## Ac2NiO4 [Immm, no. 71]
r2SCAN linear response, Monte Carlo results
linear-response Néel temperature TN: 175 K

## SrFe2Se4 [I4/m, no. 87], transition: Néel
r2SCAN linear response, Monte Carlo results
linear-response Néel temperature TN: 551 K